Calculated properties

1. polar orthorhombic ZrO$_{2}$ containing Sn on 6.25% of cation sites and uncompensated V_O on 1.56% of O sites, stress-free, one quasi-random Zr30Sn2O63 cell: r2SCAN+rVV10 Bader charge of Sn (average) 2.03 e, Bader charge of Zr (average) 2.69 e, Bader charge of O (average) -1.34 e
2. indium gallium zinc oxide (ZnInGaO$_{4}$) [R3m], As-on-Zn substitution, ordered model, charge +1, no free-carrier scattering, 1e20 defects/cm³, averaged over directions: r2SCAN + T-matrix and Boltzmann transport (remark: this method missed its lab check on dopants that give free carriers; the real, disordered material conducts heat much less well) lattice thermal conductivity κ$_{L}$ at 300 K in the mass-only approximation for defect scattering 24.6 W/(m K)
3. breaking of the Si-N bond by F⁻(aq) in silicon nitride modeled as the cluster Si(NH$_{2}$)$_{2}$(OH)-NHSiH$_{3}$, 3 further explicit waters, etchant at 1 mol/L, associative path: ωB97M-V/C-PCM//B3LYP-D4 (remark: this method missed its lab check) ΔG$_{PC}$ relative to isolated reactants (T = 25 °C) 15.9 kJ/mol
4. reaction CH$_{2}$NH$_{2}$(g) + e⁻ → NH$_{2}$(g) + CH$_{2}$⁻(g), parent molecule: aminomethyl radical: B2GP-PLYP-D3(BJ)//ωB97X-D3(BJ) (remark: not checked against measurements) thermochemical threshold at 0 K 3.75 eV
5. Zr$_{3}$Cu$_{4}$Si$_{6}$ [I4/mmm], r2SCAN structure: r2SCAN with spin–orbit coupling + Boltzmann transport with a constant mean free path (remark: not checked against measurements) three-axis average of the transverse orbital MR at a field-mean free path product of 100 T nm 3.3 %, three-axis average of the transverse orbital MR at a field-mean free path product of 1000 T nm 81 %, orbital Δρ$_{∥}$/ρ$_{0}$ averaged over three axes at Bℓ = 100 T·nm 1.5 %, orbital Δρ$_{∥}$/ρ$_{0}$ averaged over three axes at Bℓ = 1000 T·nm 22 %
6. iridium cluster containing 6 atoms, supported on rhodium(111), unreacted with the surface: RPBE (remark: the same calculation in r2SCAN+rVV10 missed its lab check; a larger cell may hold a lower, longer shape) energy of the heaped or upright form less the flat-lying form 0.95 eV
7. gaseous Al2(C6H12NO)2(Me)4 in the saturated vapor over solid Al2(C6H12NO)2(Me)4 (C6H12NO has SMILES CC([O-])=NC(C)(C)C), molecular crystal, space group C2: r2SCAN-D4//rev-vdW-DF2 (remark: the same calculation in rev-vdW-DF2 missed its lab check on differences between like compounds; melting and decomposition are ignored; this method overstates metal-organics' vapor pressures, on average over tenfold) mole fraction x at the 1 Torr vapor-pressure temperature 0.044
8. bare amorphous HfO$_{2}$ surface, reaction Hf* + 2 BF3(g) → [2 B in Hf's place, with 2 F adsorbed]* + HfF4(g) at a top Hf atom (originally bonded to 5 O), 1.19 nm² cell: RPBE//r2SCAN+rVV10 (remark: not checked against measurements; one patch of a glass that a learned potential made) reaction energy of the conversion -2.37 eV